Computed values

Sn5Ge2Si5 [P3m1, trigonal], P substitutional on Si (site 5 of 5), 1 out of 15
functional: PBEsol
substitution energy: 0.3 eV

KAgCdS2 [P2/c, monoclinic], neutral Ag antisite on the Cd site, 30 atoms/cell
functional: LDA
net spin moment of the cell: 0.991 μB
largest spin moment on one atom: 0.182 μB

PdSbF6 [Fm-3m, cubic], (0 0 1) slab, t_film = 12.5 Å
functional: r²SCAN+SOC
work function: 6.4 eV

Ga5AlP2As4 [Pmm2, orthorhombic], neutral As antisite on the Ga site (site 4 of 5), 24 atoms/cell
functional: r²SCAN
mean outward shift of the defect site's first shell of neighbours: 0.127 Å
largest shift of a host atom: 0.130 Å

cubic strontium ferrate(IV), Zn substitutional on Fe, 1 out of 8
functional: PBEsol
remark: doubtful
substitution energy: 1.2 eV

dilanthanum triselenide [P2_1/m, monoclinic], neutral vacancy on the Se sublattice (6-fold site), Se-rich limit, 30-atom supercell
functional: LDA
remark: doubtful: it includes the strain energy of another functional's geometry
formation energy: 2.8 eV

Ca4La2As3O2 [I4/mmm, tetragonal]
functional: vdW-DF-C09
remark: doubtful
density of states within about 0.4 eV of the Fermi level: 0.238 states/eV per atom

La2ScAlO6 [R3, rhombohedral], neutral interstitial O, 30 atoms/cell
functional: r²SCAN
largest shift of a host atom: 0.708 Å

TaNiSi [R-3m], (10-11) surface, 13.2 Å film
functional: HSE06
work function: 4.8 eV

Al6P5As [C2, monoclinic]
functional: r²SCAN
mean electron effective mass: 0.31 electron masses

cubic pyrochlore calcium pyroniobate, Cu substitutional on Nb, 1 out of 8
functional: PBEsol
remark: doubtful: the moment doesn't fit the electron count, so bands are partly filled on this k-mesh
net spin moment of the cell: 0.708 μB
largest spin moment on one atom: 0.192 μB

In5Al2As7 [P1, triclinic], Hg substitutional on Al (site 2 of 2), 1 out of 4
functional: HSE06
calculated widest gap near the Fermi level: 0.630 eV
calculated gap between filled and empty levels: 0.000 eV

Ba5Au2Ga [I4/mcm, tetragonal], neutral Au antisite on the Ga site, 32-atom supercell, referenced to the pure elements
functional: PBEsol
formation energy: -0.7 eV

TaPtAl [F-43m, cubic], (1 1 0) slab, t_film = 14.9 Å
functional: rMS-RPBEl
work function: 4.1 eV

hexagonal LaH3O3 [P6_3/m, hexagonal], neutral vacancy on the La sublattice, 28-atom supercell, referenced to the pure elements
functional: mBEEF
remark: doubtful: it includes the strain energy of another functional's geometry
formation energy: 14.7 eV

NaTlS3 [Cm], neutral S-on-Tl antisite, 30-atom cell, from the pure elements
functional: SevenNet-l3i5 (machine-learned potential)
formation energy: 1.2 eV

K4AuCl3 [Pm-3m, cubic]
functional: r²SCAN
lattice constant a: 6.395 Å

InAl7As7Sb [Cm, monoclinic], neutral Al antisite on the As site (site 1 of 7), 48 atoms/cell
functional: r²SCAN
mean outward shift of the defect site's first shell of neighbours: 0.101 Å
largest shift of a host atom: 0.130 Å

ordered Sr2Al1.5Ga1.5 [Amm2, orthorhombic]
functional: PET-OMAD-S (machine-learned potential)
elastic Debye temperature: 268.4 K

Ti6Al2N [Fm-3m, cubic], neutral vacancy on the Ti sublattice, 36-atom supercell, referenced to the pure elements
functional: r²SCAN+D3(BJ)-ATM
formation energy: 2.6 eV

ordered Si0.5Sn0.5 [P-3m1, trigonal], (10-10) slab, H-terminated 3.7 Å slab
functional: HSE06
calculated smallest direct gap: 2.337 eV
surface energy relative to the bulk and H2 molecules: 0.208 J/m²

In2Sn [C2/m, monoclinic], (1 1 0) slab, t_film = 8.4 Å
functional: r²SCAN
calculated band gap: 0.0 eV

Ag4In [I4/m, tetragonal]
functional: r²SCAN
density of states within about 0.4 eV of the Fermi level: 0.268 states/eV per atom

SrPd2Al [R-3m, rhombohedral], Ba substitutional on Sr, 1 out of 8
functional: HISS
density of states within about 0.4 eV of the Fermi level: 0.366 states/eV per atom